ordered Cd0.75Mg0.25S0.75Te0.25 (R3m, #160) by LC-ωPBE -> bulk elastic modulus 61 GPa
PtAuAg2 (R3m) by EAM (force field) -> bulk elastic modulus 132 GPa
Ge2SeSn4Te5 (P3m1, #156) by PET-OMat-S (machine-learned potential) -> bulk elastic modulus 27 GPa
Rh2RuTi3 (P4/mmm, #123) by DFT-PBEsol -> bulk elastic modulus 217 GPa